Simulation summary

Q: What does DFT (r2SCAN) give for GaO in F-43m?
A: The E_form is -1.07 eV/atom.

Task: estimate the DFT-LDA result for Rb2PdH6 in Fm-3m.
Answer: bulk modulus B0 19 GPa